{"formula": "SrMg2Bi2(0001)/CaBr2(110) stack", "xc": "r2SCAN+rVV10 with HSE06 band edges", "valence-band edge of SrMg2Bi2 above that of CaBr2 [eV]": 4.75, "conduction-band edge of SrMg2Bi2 above that of CaBr2 [eV]": -0.574}
{"formula": "Nb3Au(110)/Ta2N(10-10) interface", "xc": "r2SCAN+rVV10", "W_sep [J/m^2]": 4.93, "shortest nearest-neighbour distance across the interface [Å]": 2.13, "work function of Nb3Au minus that of Ta2N [eV]": -0.144}
{"formula": "I4/m Ti5Se4(100) on R3m BaTiO3(11-20)", "xc": "r2SCAN+rVV10 with HSE06 band edges", "remark": "this method failed a lab check: a barrier's change between two metals on one substrate", "n-type Schottky barrier [eV]": 0.216, "p-type Schottky barrier [eV]": 3.45}
{"formula": "Fm-3m Ag(111) on F-43m GaP(111)B", "xc": "r2SCAN+rVV10", "shortest nearest-neighbour distance across the interface [Å]": 2.58, "interfacial dipole [eV]": -1.25}
{"formula": "CoSi(111)/Pt3Te4(0001) interface", "xc": "r2SCAN+rVV10", "W_sep [J/m^2]": 1.69, "shortest nearest-neighbour distance across the interface [Å]": 2.45, "work function of CoSi minus that of Pt3Te4 [eV]": 0.195}
{"formula": "BeO(11-20)/TiNb3O6(11-20) stack", "xc": "r2SCAN+rVV10 with HSE06 band edges", "valence-band edge of BeO above that of TiNb3O6 [eV]": -2.70, "conduction-band edge of BeO above that of TiNb3O6 [eV]": 5.54}
{"formula": "Pt(001) on Sr-ended SrHfO3(101) (orthorhombic perovskite structure)", "xc": "r2SCAN+rVV10", "remark": "this method failed a lab check: a work of adhesion's change between two substrates", "W_sep [J/m^2]": 1.58, "work of adhesion (capped at twice the metal surface energy) [J/m^2]": 1.58, "contact angle (CA) [deg]": 112}
{"formula": "Er(0001)/PdCoO2(01-12) interface", "xc": "r2SCAN+rVV10", "W_sep [J/m^2]": 4.52, "shortest nearest-neighbour distance across the interface [Å]": 2.04, "work function of Er minus that of PdCoO2 [eV]": -1.54}
{"formula": "I-42m Cu2HgGeS4(110) on R-3m RbLaSe2(10-14)", "xc": "r2SCAN+rVV10 with HSE06 band edges", "valence-band edge of Cu2HgGeS4 above that of RbLaSe2 [eV]": 0.284, "conduction-band edge of Cu2HgGeS4 above that of RbLaSe2 [eV]": -1.50}
{"formula": "tetragonal Si2W", "xc": "r2SCAN+rVV10 with HSE06's edges", "electron Schottky barrier in contact with GaN(10−10) from r2SCAN+rVV10 using HSE06 band edges [eV]": 0.95, "Schottky barrier E_F − E_V at the junction with GaN(10−10) (r2SCAN+rVV10, HSE06-corrected band edges) [eV]": 2.29}
{"formula": "Fm-3m Ca(111) on I41/amd HfSiO4(100)", "xc": "r2SCAN+rVV10", "remark": "this method failed a lab check: work of separation", "W_sep [J/m^2]": 1.37}
{"formula": "Ni4Sn2Sr", "sg": "#140", "xc": "PBEsol", "rigidity modulus [GPa]": 38, "Young modulus [GPa]": 104}
{"formula": "MgIn2S4(100)/SrWO4(001) interface", "xc": "r2SCAN+rVV10", "W_sep [J/m^2]": 0.614, "shortest nearest-neighbour distance across the interface [Å]": 2.32, "interfacial dipole [eV]": 1.77}
{"formula": "MgSc2O4", "sg": "Pnma", "xc": "r²SCAN", "rigidity modulus [GPa]": 62, "Young modulus [GPa]": 165}
{"formula": "BN/Bi2Se3 vdW heterojunction", "xc": "r2SCAN+rVV10 with HSE06 band edges", "remark": "this method failed a lab check: barrier for holes", "valence-band edge of Bi2Se3 above that of BN [eV]": 0.388}
{"formula": "P213 ZrOS(100) on F-43m AlAs(100), fit 2", "xc": "r2SCAN+rVV10", "W_sep [J/m^2]": 2.58, "shortest nearest-neighbour distance across the interface [Å]": 1.81, "interfacial dipole [eV]": -2.31}
{"formula": "film of Co3Ti on a-SiO2", "xc": "r2SCAN with HSE06 band edges", "remark": "a learned potential made the glass; doubtful", "p-type Schottky barrier [eV]": 5.14}
{"formula": "Xe(100)/Si(100) interface", "xc": "r2SCAN+rVV10", "W_sep [J/m^2]": 0.161, "shortest nearest-neighbour distance across the interface [Å]": 3.60, "interfacial dipole [eV]": -0.433}
{"formula": "TiO2(110) [P42/mnm]/CdGeAs2(101) stack", "xc": "r2SCAN+rVV10 with HSE06 band edges", "valence-band edge of TiO2 above that of CdGeAs2 [eV]": -2.80, "conduction-band edge of TiO2 above that of CdGeAs2 [eV]": 0.116}
{"formula": "P4/nmm ThOS(001) on P63mc CdBr2(0001) [4H polytype]", "xc": "r2SCAN+rVV10", "W_sep [J/m^2]": 0.219, "shortest nearest-neighbour distance across the interface [Å]": 3.53, "interfacial dipole [eV]": 0.296}
{"formula": "Nb(110)/CdTe(110) contact", "xc": "r2SCAN+rVV10 with HSE06 band edges", "remark": "this method failed a lab check: a barrier's change between two metals on one substrate", "n-type Schottky barrier [eV]": -0.236, "p-type Schottky barrier [eV]": 1.53}
{"formula": "Fm-3m Al(110) on Fm-3m Mg2Si(111)", "xc": "r2SCAN+rVV10", "remark": "this method failed a lab check: work of separation", "W_sep [J/m^2]": 1.13}
{"formula": "AlP(110)/BaMg2As2(0001) interface", "xc": "r2SCAN+rVV10", "W_sep [J/m^2]": 0.948, "shortest nearest-neighbour distance across the interface [Å]": 2.45, "interfacial dipole [eV]": 1.54}
{"formula": "Y2CuAl3", "sg": "Cm", "xc": "r²SCAN", "net magnetization [μB/atom]": 0.09}
{"formula": "Ba3P2O8(0001)/BiNbO4(010) interface", "xc": "r2SCAN+rVV10", "W_sep [J/m^2]": 0.671, "shortest nearest-neighbour distance across the interface [Å]": 2.41, "interfacial dipole [eV]": -1.04}
{"formula": "Ni3Si(100)/CaO(100) contact", "xc": "r2SCAN+rVV10 with HSE06 band edges", "remark": "this method failed a lab check: a barrier's change between two metals on one substrate", "n-type Schottky barrier [eV]": 1.92, "p-type Schottky barrier [eV]": 3.39}
{"formula": "Co2MnGe(111)/Pd3P2S8(0001) contact", "xc": "r2SCAN+rVV10 with HSE06 band edges", "remark": "this method failed a lab check: a barrier's change between two metals on one substrate", "n-type Schottky barrier [eV]": 1.02, "p-type Schottky barrier [eV]": 1.51}
{"formula": "Fm-3m CsF(100) on Fd-3m Ge(110), fit 3", "xc": "r2SCAN+rVV10", "W_sep [J/m^2]": 0.187, "shortest nearest-neighbour distance across the interface [Å]": 3.36, "interfacial dipole [eV]": -0.301}
{"formula": "SrAgP(10-10)/FeAs2(101) interface", "xc": "r2SCAN+rVV10", "W_sep [J/m^2]": 0.981, "shortest nearest-neighbour distance across the interface [Å]": 2.49, "interfacial dipole [eV]": -1.58}
{"formula": "MoP(10-11)/Ti2O3(11-20) interface", "xc": "r2SCAN+rVV10", "W_sep [J/m^2]": 2.16, "shortest nearest-neighbour distance across the interface [Å]": 2.03, "work function of MoP minus that of Ti2O3 [eV]": 0.663}
{"formula": "Al(110)/InGaO3(11-20) interface", "xc": "r2SCAN+rVV10", "remark": "this method failed a lab check: work of separation", "W_sep [J/m^2]": 2.09}
{"formula": "Fm-3m Pd(100) on I41/amd HfSiO4(110)", "xc": "r2SCAN+rVV10", "remark": "this method failed a lab check: work of separation", "W_sep [J/m^2]": 1.07}